DFT results

Within r²SCAN+U, Zn<sub>2</sub>V<sub>3</sub>O<sub>8</sub> (P1, #1) is found to have a mean on site force constant (Zn) of 162 N/m, a mean on site force constant (V) of 371 N/m and a mean on site force constant (O) of 229 N/m.

Within r²SCAN+U, Y<sub>3</sub>Al<sub>3</sub>Cr<sub>2</sub>O<sub>12</sub> (Ia-3d, #230) is found to have a mean on site force constant (Y) of 230 N/m, a mean on site force constant (Al) of 440 N/m, a mean on site force constant (Cr) of 375 N/m and a mean on site force constant (O) of 243 N/m.

Ca6MoO8 (I4/mmm) was studied in r²SCAN+U, where its mean on site force constant (Ca) equals 149 N/m, its mean on site force constant (Mo) equals 411 N/m and its mean on site force constant (O) equals 148 N/m.

tetragonal PrAu2Si2 (No. 139) was studied in r²SCAN, where its mean on site force constant (Pr) equals 98 N/m, its mean on site force constant (Au) equals 78 N/m and its mean on site force constant (Si) equals 134 N/m.

Na<sub>10</sub>SrSn<sub>12</sub> (I-43m, #217) was studied in r²SCAN, where its mean on site force constant (Na) equals 20 N/m, its mean on site force constant (Sr) equals 89 N/m and its mean on site force constant (Sn) equals 76 N/m.

Within r²SCAN+rVV10, Cu<sub>2</sub>ZnGeTe<sub>3</sub>S (Cm, #8) is found to have a mean on site force constant (Cu) of 75 N/m, a mean on site force constant (Zn) of 83 N/m, a mean on site force constant (Ge) of 163 N/m, a mean on site force constant (Te) of 132 N/m and a mean on site force constant (S) of 140 N/m.

Nd<sub>4</sub>Si<sub>2</sub>O<sub>7</sub>Se<sub>3</sub> (I4<sub>1</sub>/amd, #141) was studied in r²SCAN, where its mean on site force constant (Nd) equals 161 N/m, its mean on site force constant (Si) equals 694 N/m, its mean on site force constant (O) equals 277 N/m and its mean on site force constant (Se) equals 104 N/m.

Within r²SCAN+rVV10, VS<sub>3</sub> (P2<sub>1</sub>/m, #11) is found to have a mean on site force constant (V) of 236 N/m and a mean on site force constant (S) of 174 N/m.

Within r²SCAN, sillenite Bi<sub>12</sub>SiO<sub>20</sub> is found to have a mean on site force constant (Bi) of 225 N/m, a mean on site force constant (Si) of 662 N/m and a mean on site force constant (O) of 171 N/m.

Within r²SCAN, In<sub>7</sub>GeIrO<sub>8</sub> (F-43m, #216) is found to have a mean on site force constant (In) of 181 N/m, a mean on site force constant (Ge) of 503 N/m, a mean on site force constant (Ir) of 376 N/m and a mean on site force constant (O) of 175 N/m.

Mo<sub>2</sub>Si<sub>4</sub>O<sub>7</sub>(PO<sub>4</sub>)<sub>4</sub> (P-1, #2) was studied in r²SCAN+U, where its mean on site force constant (Mo) equals 631 N/m, its mean on site force constant (Si) equals 791 N/m, its mean on site force constant (P) equals 1032 N/m and its mean on site force constant (O) equals 397 N/m.

Mg6MnO8 (Fm-3m) was studied in r²SCAN+U, where its mean on site force constant (Mg) equals 187 N/m, its mean on site force constant (Mn) equals 529 N/m and its mean on site force constant (O) equals 218 N/m.

Within r²SCAN, Ca<sub>4</sub>SiP<sub>4</sub> (P4<sub>2</sub>/nmc, #137) is found to have a mean on site force constant (Ca) of 76 N/m, a mean on site force constant (Si) of 226 N/m and a mean on site force constant (P) of 117 N/m.

Within r²SCAN+rVV10, Hg<sub>3</sub>Te<sub>2</sub>S (Cmc2<sub>1</sub>, #36) is found to have a mean on site force constant (Hg) of 62 N/m, a mean on site force constant (Te) of 103 N/m and a mean on site force constant (S) of 106 N/m.

Heusler YPd<sub>2</sub>Sn was studied in r²SCAN, where its mean on site force constant (Y) equals 127 N/m, its mean on site force constant (Pd) equals 39 N/m and its mean on site force constant (Sn) equals 94 N/m.

Within r²SCAN, Mn<sub>2</sub>CoSn (Imm2, #44) is found to have a mean on site force constant (Mn) of 111 N/m, a mean on site force constant (Co) of 84 N/m and a mean on site force constant (Sn) of 154 N/m.